Computed values

- CaMgIn$_{2}$ (Fm$\bar{3}$m): DFT (r2SCAN) n(In 5s) per atom summed over filled states 1.6, mean energy of the filled indium 5s states measured from the Fermi level -5.39 eV, n(In 5p) per atom summed over filled states 2.7, mean energy of the filled indium 5p states measured from the Fermi level -2.36 eV